zinc blende AlN doped with 4.17% Er on the cation sites, stress-free, one quasi-random Al46Er2N48 cell; HSE06 on r²SCAN+rVV10 geometries (remark: not checked against measurements); ΔE vs. wurtzite (B4): 59.4 meV per formula unit
gas-phase reaction WCl5(AsH3) → WCl5 + AsH3; PBE0-D3(BJ); W-As bond length to the leaving ligand in the reactant: 2.687 angstrom; total Mayer-Wiberg bond order to the leaving ligand: 0.46; relaxed force constant of the breaking bond: 87 N/m; Σq_Bader over the atoms of the leaving ligand, reactant state: 0.23 e; unrelaxed electronic dissociation energy: 116 kJ mol⁻¹
gas-phase ion-pair formation e⁻ + Zr(iPr)(OMe)3 → Zr(OMe)3⁺ + iPr⁻ + e⁻; r²SCAN-D4//ωB97X-D3(BJ) (remark: not checked against measurements); Eth (thermochemical, 0 K): 8.69 eV
wurtzite GaN with Gd on 16.7% of the cation sites, stress-free, one quasi-random Ga40Gd8N48 cell, single domain; HSE06 (remark: the same calculation in r2SCAN+rVV10 missed its lab check); piezoelectric strain coefficient d33: 6.4 pm/V; piezoelectric strain coefficient d31: -3.0 pm/V; piezoelectric strain coefficient d15: -4.2 pm/V; d33,f of a substrate-clamped film along the c axis: 4.12 pm/V
GaN, layered hexagonal, buckling suppressed by constraint, Y dopant on 33.3% of cation sites, clamped to the wurtzite phase's (0001) plane at +2% biaxial strain, one quasi-random Ga32Y16N48 cell; LDA (remark: not checked against measurements); a: 3.434 angstrom; unit-cell dimension along the c axis: 4.878 angstrom
otherwise H-covered Si0.5Ge0.5(001)-2×1, strained to the lattice of Si (−2.0%), reaction Si2H6(g) → SiH3* + SiH3* (dissociative adsorption; SiH3 goes to the Si atom and SiH3 to the Ge atom) at the two atoms of one dimer (bare Si and bare Ge), 2.36 nm² cell; RPBE//r²SCAN+rVV10 (remark: not checked against measurements; one random arrangement of the alloy); adsorption energy before reaction, E(adsorbed) − E(separated): 0.27 eV; overall reaction energy, from the separated reactants to the product: -1.44 eV
SiCl2F2(ads) → SiCl2F(ads) + F(ads) on Si-terminated NiSi2(111); rev-vdW-DF2 (remark: this method missed its lab check; DFT didn't follow the whole path); forward activation barrier from the adsorbed reactant: 0.92 eV; ETS relative to the gas-phase reactant: 0.60 eV
perovskite-phase SrTiO3 with Ba occupying 7 of the Sr sites in 8 formula units, one quasi-random cell, stress-free, space group R3m, pseudocubic axes a ≤ b ≤ c; PBEsol (remark: the same calculation in r2SCAN+rVV10 missed its lab check; the cell is polar, so this may be a frozen ferroelectric's response; omits the quantum motion that keeps real SrTiO3 non-polar); soft-mode frequency ωs in the a direction: 160 cm⁻¹; soft-mode frequency ωs in the b direction: 160 cm⁻¹; soft-mode frequency along the c axis: 160 cm⁻¹; fraction of the a-axis ionic permittivity due to the soft mode: 0.27; soft-mode share of the b-axis lattice permittivity: 0.27; relative contribution of the soft mode to the lattice dielectric constant along c: 0.27